According to HSE06 ΔSCF on r2SCAN+rVV10 geometries, a C atom (in a molecule with no bond to the surface; bonded to O and Ru; C-O 1.17 Å, C-Ru 1.86 Å) of intact adsorbed tricarbonyl(1,3-cyclohexadiene)ruthenium on amorphous SiO2 with a surface OH density of 4.1 nm⁻² (at a coverage of 0.69/nm²) (remark: its lab check passed, but had no case like this; one small patch, and a learned potential made the glass; the surface is metastable, as it has a lower form) has a C 1s BE (vs. E_vac of the adsorbate-free surface, one-point calibration to experiment) of 293.20 eV.